At the r2SCAN level, the (101̄0) rhombohedral BeHfO₃ surface (R3̄c) shows a surface energy of 1.6 J/m2.

At the r2SCAN level, the (201) monoclinic Ni₃P₂ surface (C2/m) (spin-unpolarized) shows a surface energy of 0.9 J/m2.

According to r2SCAN, the (401̄) monoclinic In₃S₄ surface (C2/m) has a surface energy of 0.2 J/m2.

At the r2SCAN level, the (201̄) monoclinic CaV₄O₁₁ surface (C2/m) shows a surface energy of 0.4 J/m2.

At the r2SCAN level, the (210) monoclinic Ni₈BeGe₃ surface (Pm) (spin-unpolarized) shows a surface energy of 1.7 J/m2.

According to r2SCAN, the (111) surface of Na4AuBi (I41/amd) has a surface energy of 0.3 J/m2.

At the r2SCAN level, the (321) cubic Ba₂C₃ surface (I4̄3d) (remark: perhaps lowered by a distortion) shows a surface energy of 0.6 J/m2.

At the r2SCAN level, the (0001) rhombohedral NiPd₃O₈ surface (R3̄m) (spin-unpolarized) (remark: may be polar) shows a surface energy of 1.6 J/m2.

According to r2SCAN, the (010) orthorhombic HfPo₂O₆ surface (Immm) has a surface energy of 0.7 J/m2.

According to r2SCAN+rVV10, the (102) defect chalcopyrite MgGa₂Se₄ surface has a surface energy of 0.7 J/m2.

According to r2SCAN, the (011̄2) rhombohedral ScTaBe₇ surface (R3̄m) has a surface energy of 2.6 J/m2.

According to r2SCAN, the (010) orthorhombic PtHfO₄ surface (Cmmm) has a surface energy of 1.2 J/m2.

According to r2SCAN, the (401) monoclinic Pt₂SnO₆ surface (C2/m) has a surface energy of 0.5 J/m2.

At the r2SCAN level, the (100) surface of Si20BC18N (Pmm2) shows a surface energy of 3.2 J/m2.

At the r2SCAN+rVV10 level, the (101̄0) cinnabar-type HgSe surface shows a surface energy of 0.3 J/m2.

According to PBEsol, the (100) A15 Mo₃Ge surface has a surface energy of 2.6 J/m2.

At the r2SCAN level, the (132) surface of Sc4ZrAu5 (P4/m) shows a surface energy of 1.4 J/m2.

According to r2SCAN, the (201) orthorhombic Pd₃AuO₄ surface (Cmmm) has a surface energy of 0.6 J/m2.

According to r2SCAN+U, the (010) double perovskite Ca₃WO₆ surface has a surface energy of 1.1 J/m2.

According to r2SCAN, the (102) tetragonal Os₅Al₃ surface (P4/mmm) has a surface energy of 2.6 J/m2.

At the r2SCAN level, the (321) surface of Al2MoN4 (I-42d) (remark: may be polar) shows a surface energy of 2.1 J/m2.

According to r2SCAN, the (110) surface of RbBa3O2 (Cmcm) has a surface energy of 0.1 J/m2.

At the r2SCAN level, the (112̄0) beta-Ca₃N₂ surface shows a surface energy of 1.1 J/m2.

At the r2SCAN level, the (100) cubic Mo₆OsGe surface (Pm3̄) shows a surface energy of 2.5 J/m2.